DFT results

Calculations on AuAg3S2 (R32) with r2SCAN yield an energy separation between the two highest valence bands of 0.43 eV.
Calculations on C9H13N3O4 (P-1) with r2SCAN+rVV10 yield an energy separation between the two highest valence bands of 0.06 eV.